First-principles data

Formula & Symmetry & System & Method & Remark & Result \\
\hline
AlN & - & S substitutional on N (S_N), charge 0, spin 1/2, about Cs symmetry, nucleus: N with 4 Al at 1.85 to 1.90 Å, 3.29 Å from the atom with the most spin & r2SCAN on HSE06 geometries & - & ¹⁴N nuclear quadrupole coupling constant -0.18 MHz; Voronoi spin population of the atom 0.058 electrons \\
BN & #216 & N on the B site (N_B), charge -1, spin 1/2, about Cs symmetry, nucleus: N with 3 B at 1.48 to 1.51 Å, with the most spin & r2SCAN on HSE06 geometries & - & ¹⁴N nuclear quadrupole coupling constant -0.54 MHz; Voronoi spin population of the atom 0.393 electrons \\
β-Si3N4 & - & Bi substitutional on Si (Bi_Si), charge -2, spin 1/2, about Cs symmetry, nucleus: N with 2 Si at 1.66 to 1.67 Å and 1 Bi at 2.39 Å, 2.39 Å from the atom with the most spin, mean of 2 alike & r2SCAN on HSE06 geometries & - & ¹⁴N nuclear quadrupole coupling constant -1.88 MHz; Voronoi spin population of the atom 0.099 electrons \\
GaN & - & Re substitutional on Ga (Re_Ga), charge +2, spin 1, about C3v symmetry, nucleus: N with 4 Ga at 1.93 to 1.96 Å, 3.77 Å from the atom with the most spin, mean of 6 alike & r2SCAN on HSE06 geometries & the sign means little, as η is near 1 & ¹⁴N nuclear quadrupole coupling constant -0.17 MHz \\
Si2N2O & #36 & Bi substitutional on Si (Bi_Si), charge 0, spin 1/2, about C1 symmetry, nucleus: N with 2 Si at 1.70 to 1.71 Å and 1 Bi at 2.10 Å, 3.35 Å from the atom with the most spin & r2SCAN on HSE06 geometries & - & ¹⁴N nuclear quadrupole coupling constant -2.42 MHz; Voronoi spin population of the atom 0.086 electrons \\